DFT results

formula	symmetry	functional	total magnetic moment per atom [μB per atom]
Y2HfO2N2	Pbam	DFT (r2SCAN)	0.0
tungsten manganese boride WMn3B4	Cmc2_1, #36	DFT (r2SCAN)	0.9